## HF-exposed β-Si₃N₄(101̄0) with 4.5 NH₂/nm² and 4.5 NH/nm², after 0.8 HF/nm² had adsorbed, 1.32 nm² cell
r2SCAN+rVV10 results
remark: from a provisional projection
average Si-N back-bond ICOHP before surface modification (bonds that stay intact, surface Si that receives 1 added F): -8.15 eV
avg. ICOHP (Si–N back bonds, intact), after modification, surface Si bound to 1 added F: -8.62 eV